Calculated properties

## (11-20) 180° domain wall in R3c LiNbO3, Y-wall, -2% biaxial strain in the plane normal to the polar axis
r²SCAN+rVV10 results
average length of the bonds formed by Li within a ferroelectric domain: 2.092 Å
average length of the bonds formed by Nb within a ferroelectric domain: 1.998 Å
d_mean(Li) at the domain wall: 2.101 Å
d_mean(Nb) at the domain wall: 1.986 Å
avg. Li bond length, DW migration TS: 2.065 Å
avg. Nb bond length, DW migration TS: 1.986 Å